First-principles data

1. underdense amorphous InGaZnO₄ of density 5.24 g/cm³, O atom (bonded to 1 In and 2 Zn at 1.88 to 2.03 Å), quenched structure 7, no defects: DFT (r2SCAN) (remark: such values missed their lab check; a learned potential made the glass) electric quadrupole coupling constant C_Q of the O-17 nucleus 5.26 MHz, electric field gradient asymmetry parameter 0.63